DFT results

dolomite-type SrSn(BO3)2 (R-3); AFQMC on cohesion (with the RPA's size correction); atomisation energy per atom calculated with AFQMC 6.029 eV atom⁻¹; relative correlation contribution to the cohesive energy 31 %
Mg2CdO3 (P-3m1); AFQMC on cohesion (with the RPA's size correction); atomisation energy per atom calculated with AFQMC 4.45 eV atom⁻¹; relative correlation contribution to the cohesive energy 36 %
K2CN2 (C2/m); AFQMC on cohesion (with the RPA's size correction); atomisation energy per atom calculated with AFQMC 4.337 eV atom⁻¹; relative correlation contribution to the cohesive energy 42 %
Ba2SeO5 (I4mm); AFQMC on cohesion (with the RPA's size correction); atomisation energy per atom calculated with AFQMC 4.65 eV atom⁻¹; relative correlation contribution to the cohesive energy 49 %
NaAlO2 (Pna21); AFQMC on cohesion (with the RPA's size correction); atomisation energy per atom calculated with AFQMC 5.41 eV atom⁻¹; relative correlation contribution to the cohesive energy 29 %
Mg2Ge2SbP3 (C2); AFQMC on cohesion (with the RPA's size correction); atomisation energy per atom calculated with AFQMC 3.37 eV atom⁻¹; relative correlation contribution to the cohesive energy 48.9 %
zircon-type ScPO4; AFQMC on cohesion (with the RPA's size correction); atomisation energy per atom calculated with AFQMC 6.28 eV atom⁻¹; relative correlation contribution to the cohesive energy 34 %
α-CaF2; AFQMC on cohesion (with the RPA's size correction); atomisation energy per atom calculated with AFQMC 5.451 eV atom⁻¹; relative correlation contribution to the cohesive energy 23 % [experimental value: cohesive energy 370 kcal/mol (total bonding energy per mole of formula units)]
RbKS2 (P-62m); AFQMC on cohesion (with the RPA's size correction); atomisation energy per atom calculated with AFQMC 3.04 eV atom⁻¹; relative correlation contribution to the cohesive energy 40 %
MgHgO2 (R-3m); AFQMC on cohesion (with the RPA's size correction); atomisation energy per atom calculated with AFQMC 3.61 eV atom⁻¹; relative correlation contribution to the cohesive energy 49.5 %
SiF4 (F-43m); AFQMC on cohesion (with the RPA's size correction); atomisation energy per atom calculated with AFQMC 4.99 eV atom⁻¹; relative correlation contribution to the cohesive energy 26.1 %
GaAlAsP (R3m); AFQMC on cohesion (with the RPA's size correction); atomisation energy per atom calculated with AFQMC 3.82 eV atom⁻¹; relative correlation contribution to the cohesive energy 43 %